First-principles data

formula; space group; method; result
Sr2SnS3 (strontium tin sulfide); C2/c, #15; r2SCAN+rVV10; "closest Sn–S contact distance 2.60 Å; closest Sr–S contact distance 2.99 Å"
intermetallic MgIr; C2/m, #12; DFT (r2SCAN); "nearest-neighbour spacing d(Ir–Ir) 2.62 Å; closest Mg–Ir contact distance 2.69 Å"
Np3O8 (neptunium oxide); Cmmm, #65; r2SCAN+U; closest Np–O contact distance 2.06 Å
Sr2TmReO6 (strontium thulium rhenium oxide); Fm-3m, #225; DFT (r2SCAN); "closest Re–O contact distance 1.95 Å; closest Tm–O contact distance 2.15 Å; closest Sr–O contact distance 2.90 Å"
Rb3Ag2CaCl9 (rubidium silver calcium chloride); P-3m1, #164; r2SCAN+rVV10; "closest Ag–Cl contact distance 2.52 Å; closest Ca–Cl contact distance 2.65 Å; closest Rb–Cl contact distance 3.61 Å"
intermetallic ScPd5Pt6; Immm, #71; DFT (r2SCAN); "nearest-neighbour spacing d(Pd–Pd) 2.76 Å; closest Sc–Pd contact distance 2.76 Å; nearest-neighbour spacing d(Pt–Pt) 2.77 Å"
intermetallic LaNi5Al7; Imm2, #44; DFT (r2SCAN); "closest Ni–Al contact distance 2.44 Å; nearest-neighbour spacing d(Al–Al) 2.63 Å; closest La–Al contact distance 2.90 Å"
Rb2LiAsI6; I4, #79; r2SCAN+rVV10; "closest Li–I contact distance 2.74 Å; closest As–I contact distance 2.76 Å; closest Rb–I contact distance 3.73 Å"
RbCa2Nb3O10; P4/mmm; DFT (r2SCAN); "closest Nb–O contact distance 1.77 Å; closest Ca–O contact distance 2.51 Å; closest Rb–O contact distance 3.15 Å"
RaMn(PO4)2; C2/m, #12; r2SCAN+U; "closest P–O contact distance 1.52 Å; closest Mn–O contact distance 1.85 Å; closest Ra–O contact distance 2.85 Å"
PbSnSe2 (lead tin selenide); P4/mmm, #123; r2SCAN+rVV10; "closest Pb–Se contact distance 3.03 Å; closest Sn–Se contact distance 3.03 Å"
SrCr2B6 (strontium chromium boride); Immm, #71; DFT (r2SCAN); "nearest-neighbour spacing d(B–B) 1.78 Å; closest Cr–B contact distance 2.18 Å; closest Sr–B contact distance 2.90 Å"